Simulation summary

compound & space group & theory & result \\
\hline
C3H9ClN4O7 & P-1 & r²SCAN+rVV10 & electron effective mass for density of states calculations 12 mₑ; NC (300 K) 1e+21 cm⁻³; gap to the next-higher conduction band 0.00 eV; hole density-of-states effective mass 25 mₑ; effective density of states in the valence band at 300 K 3.2e+21 cm⁻³; splitting of the top two valence bands 0.03 eV \\
Fe2Ba2O5 & No. 123 & r²SCAN+U & electron effective mass for density of states calculations 0.81 mₑ; NC (300 K) 1.8e+19 cm⁻³; gap to the next-higher conduction band in the same spin channel 0.84 eV; effective mass of holes 1.3 mₑ; hole density-of-states effective mass 6.8 mₑ; effective density of states in the valence band at 300 K 4.5e+20 cm⁻³ \\
Rb2AmO4 & I4/mmm & r²SCAN & electron effective mass for density of states calculations 9.1 mₑ; NC (300 K) 6.9e+20 cm⁻³; gap to the next-higher conduction band in the same spin channel 0.19 eV; effective mass of holes 4.6 mₑ; hole density-of-states effective mass 6.2 mₑ; effective density of states in the valence band at 300 K 3.9e+20 cm⁻³ \\
Ba3OsN3 & P63/m & r²SCAN & electron effective mass for density of states calculations 4.5 mₑ; NC (300 K) 2.4e+20 cm⁻³; gap to the next-higher conduction band in the same spin channel 0.05 eV; effective mass of holes 2.3 mₑ; hole density-of-states effective mass 6.1 mₑ; effective density of states in the valence band at 300 K 3.8e+20 cm⁻³ \\
ZnNdCsTe3 & No. 63 & r²SCAN+rVV10 & electron effective mass for density of states calculations 0.90 mₑ; NC (300 K) 2.1e+19 cm⁻³; gap to the next-higher conduction band 0.20 eV; effective mass of holes 0.48 mₑ; hole density-of-states effective mass 0.82 mₑ; effective density of states in the valence band at 300 K 1.9e+19 cm⁻³ \\
CoTlCsBr4 & No. 11 & r²SCAN+U+rVV10 & electron effective mass for density of states calculations 12 mₑ; NC (300 K) 1e+21 cm⁻³; gap to the next-higher conduction band in the same spin channel 0.01 eV; effective mass of holes 1.3 mₑ; hole density-of-states effective mass 1.4 mₑ; effective density of states in the valence band at 300 K 4.1e+19 cm⁻³ \\
LaBaON & No. 26 & r²SCAN & electron effective mass for density of states calculations 0.43 mₑ; NC (300 K) 7.1e+18 cm⁻³; gap to the next-higher conduction band 0.92 eV; effective mass of holes 1.5 mₑ; hole density-of-states effective mass 2.1 mₑ; effective density of states in the valence band at 300 K 7.6e+19 cm⁻³ \\
NpTl3Sb2Se6 & No. 12 & r²SCAN+rVV10 & electron effective mass for density of states calculations 0.24 mₑ; NC (300 K) 3e+18 cm⁻³; gap to the next-higher conduction band in the same spin channel 0.14 eV; effective mass of holes 2.2 mₑ; hole density-of-states effective mass 2.9 mₑ; effective density of states in the valence band at 300 K 1.2e+20 cm⁻³ \\
cubic elpasolite HoNaRb2F6 & - & r²SCAN & electron effective mass for density of states calculations 0.51 mₑ; NC (300 K) 9e+18 cm⁻³; gap to the next-higher conduction band 1.85 eV; effective mass of holes 6.2 mₑ; hole density-of-states effective mass 20 mₑ; effective density of states in the valence band at 300 K 2.3e+21 cm⁻³ \\
C7H5FO2 & No. 14 & r²SCAN+rVV10 & electron effective mass for density of states calculations 4.3 mₑ; NC (300 K) 2.2e+20 cm⁻³; gap to the next-higher conduction band 0.00 eV; effective mass of holes 5.0 mₑ; hole density-of-states effective mass 11 mₑ; effective density of states in the valence band at 300 K 9.3e+20 cm⁻³ \\
PuCuPbS3 & No. 11 & r²SCAN & electron effective mass for density of states calculations 3.8 mₑ; NC (300 K) 1.9e+20 cm⁻³; gap to the next-higher conduction band in the same spin channel 0.00 eV; energy separation to the opposite-spin conduction band minimum 0.78 eV; effective mass of holes 2.5 mₑ; hole density-of-states effective mass 2.1 mₑ \\
Ta2K4O7 & No. 12 & r²SCAN & electron effective mass for density of states calculations 0.59 mₑ; NC (300 K) 1.1e+19 cm⁻³; gap to the next-higher conduction band 1.10 eV; effective mass of holes 6.3 mₑ; hole density-of-states effective mass 5.1 mₑ; effective density of states in the valence band at 300 K 2.9e+20 cm⁻³ \\
Mn3CsO6 & No. 12 & r²SCAN+U & electron effective mass for density of states calculations 6.9 mₑ; NC (300 K) 4.5e+20 cm⁻³; gap to the next-higher conduction band in the same spin channel 0.10 eV; effective mass of holes 7.3 mₑ; hole density-of-states effective mass 10 mₑ; effective density of states in the valence band at 300 K 8.1e+20 cm⁻³ \\
C7H8N2O4 & No. 2 & r²SCAN+rVV10 & electron effective mass for density of states calculations 2.7 mₑ; NC (300 K) 1.1e+20 cm⁻³; gap to the next-higher conduction band 0.41 eV; effective mass of holes 4.6 mₑ; hole density-of-states effective mass 5.3 mₑ; effective density of states in the valence band at 300 K 3e+20 cm⁻³ \\
KLi2SbS4 & I-42m & r²SCAN & electron effective mass for density of states calculations 0.75 mₑ; NC (300 K) 1.6e+19 cm⁻³; gap to the next-higher conduction band 1.67 eV; effective mass of holes 2.6 mₑ; hole density-of-states effective mass 3.7 mₑ; effective density of states in the valence band at 300 K 1.8e+20 cm⁻³ \\
GdSO3F & No. 11 & r²SCAN & electron effective mass for density of states calculations 32 mₑ; NC (300 K) 4.6e+21 cm⁻³; gap to the next-higher conduction band in the same spin channel 0.00 eV; energy separation to the opposite-spin conduction band minimum 1.23 eV; effective mass of holes 3.0 mₑ; hole density-of-states effective mass 5.8 mₑ \\
Cr2MnNa2Se6 & No. 12 & r²SCAN & electron effective mass for density of states calculations 1.6 mₑ; NC (300 K) 4.9e+19 cm⁻³; gap to the next-higher conduction band in the same spin channel 0.27 eV; energy separation to the opposite-spin conduction band minimum 0.90 eV; effective mass of holes 1.7 mₑ; hole density-of-states effective mass 2.2 mₑ \\
Y3NS3 & No. 14 & r²SCAN & electron effective mass for density of states calculations 2.1 mₑ; NC (300 K) 7.4e+19 cm⁻³; gap to the next-higher conduction band 0.08 eV; effective mass of holes 1.7 mₑ; hole density-of-states effective mass 3.9 mₑ; effective density of states in the valence band at 300 K 2e+20 cm⁻³ \\
Rb2EuP4O12 & I-4 & r²SCAN & electron effective mass for density of states calculations 0.34 mₑ; NC (300 K) 5.1e+18 cm⁻³; gap to the next-higher conduction band in the same spin channel 1.36 eV; energy separation to the opposite-spin conduction band minimum 0.06 eV; hole density-of-states effective mass 30 mₑ; effective density of states in the valence band at 300 K 4.1e+21 cm⁻³ \\
GaFeCu2O4 & No. 164 & r²SCAN+U & electron effective mass for density of states calculations 5.0 mₑ; NC (300 K) 2.8e+20 cm⁻³; gap to the next-higher conduction band in the same spin channel 0.05 eV; effective mass of holes 4.5 mₑ; hole density-of-states effective mass 14 mₑ; effective density of states in the valence band at 300 K 1.4e+21 cm⁻³ \\
ZnAgF6 & No. 163 & r²SCAN & electron effective mass for density of states calculations 6.9 mₑ; NC (300 K) 4.6e+20 cm⁻³; gap to the next-higher conduction band in the same spin channel 0.00 eV; effective mass of holes 2.6 mₑ; hole density-of-states effective mass 3.3 mₑ; effective density of states in the valence band at 300 K 1.5e+20 cm⁻³ \\
SnPbMg2K4 & No. 38 & r²SCAN & electron effective mass for density of states calculations 0.21 mₑ; NC (300 K) 2.4e+18 cm⁻³; gap to the next-higher conduction band 0.07 eV; effective mass of holes 0.94 mₑ; hole density-of-states effective mass 1.2 mₑ; effective density of states in the valence band at 300 K 3.1e+19 cm⁻³ \\
CdPbOCl2 & No. 14 & r²SCAN & electron effective mass for density of states calculations 0.86 mₑ; NC (300 K) 2e+19 cm⁻³; gap to the next-higher conduction band 0.30 eV; effective mass of holes 3.2 mₑ; hole density-of-states effective mass 4.5 mₑ; effective density of states in the valence band at 300 K 2.4e+20 cm⁻³ \\
In2PrCl5 & No. 62 & r²SCAN+rVV10 & electron effective mass for density of states calculations 1.3 mₑ; NC (300 K) 3.9e+19 cm⁻³; gap to the next-higher conduction band 0.00 eV; effective mass of holes 0.59 mₑ; hole density-of-states effective mass 0.64 mₑ; effective density of states in the valence band at 300 K 1.3e+19 cm⁻³ \\
Pb2AgLiF6 & No. 148 & r²SCAN & electron effective mass for density of states calculations 2.1 mₑ; NC (300 K) 7.6e+19 cm⁻³; gap to the next-higher conduction band 0.75 eV; effective mass of holes 20 mₑ; hole density-of-states effective mass 30 mₑ; effective density of states in the valence band at 300 K 4.1e+21 cm⁻³ \\
AgHgI & Pm & r²SCAN+rVV10 & electron effective mass for density of states calculations 0.47 mₑ; NC (300 K) 8.1e+18 cm⁻³; gap to the next-higher conduction band 1.12 eV; effective mass of holes 1.0 mₑ; hole density-of-states effective mass 2.7 mₑ; effective density of states in the valence band at 300 K 1.1e+20 cm⁻³ \\
TiCs2F6 & No. 225 & r²SCAN & electron effective mass for density of states calculations 33 mₑ; NC (300 K) 4.7e+21 cm⁻³; gap to the next-higher conduction band 0.00 eV; splitting of the top two valence bands 0.00 eV \\
Tl3ICl2 & Immm & r²SCAN+rVV10 & electron effective mass for density of states calculations 0.84 mₑ; NC (300 K) 1.9e+19 cm⁻³; gap to the next-higher conduction band 0.99 eV; effective mass of holes 0.42 mₑ; hole density-of-states effective mass 0.87 mₑ; effective density of states in the valence band at 300 K 2e+19 cm⁻³ \\
Na2MnSn2S6 & C2/m & r²SCAN & electron effective mass for density of states calculations 1.2 mₑ; NC (300 K) 3.1e+19 cm⁻³; gap to the next-higher conduction band in the same spin channel 0.24 eV; effective mass of holes 3.5 mₑ; hole density-of-states effective mass 8.0 mₑ; effective density of states in the valence band at 300 K 5.7e+20 cm⁻³ \\
zeolite SSZ-24 (SiO2) & No. 192 & r²SCAN & electron effective mass for density of states calculations 0.66 mₑ; NC (300 K) 1.3e+19 cm⁻³; gap to the next-higher conduction band 0.75 eV; effective mass of holes 2.9 mₑ; hole density-of-states effective mass 6.1 mₑ; effective density of states in the valence band at 300 K 3.8e+20 cm⁻³ \\
Zn2CeRbBr8 & No. 148 & r²SCAN+U & electron effective mass for density of states calculations 25 mₑ; NC (300 K) 3.2e+21 cm⁻³; gap to the next-higher conduction band in the same spin channel 0.00 eV; energy separation to the opposite-spin conduction band minimum 0.85 eV; hole density-of-states effective mass 21 mₑ; effective density of states in the valence band at 300 K 2.3e+21 cm⁻³ \\
MoB2O6 & Ibam & r²SCAN & electron effective mass for density of states calculations 16 mₑ; NC (300 K) 1.6e+21 cm⁻³; gap to the next-higher conduction band 0.00 eV; effective mass of holes 2.8 mₑ; hole density-of-states effective mass 4.7 mₑ; effective density of states in the valence band at 300 K 2.5e+20 cm⁻³ \\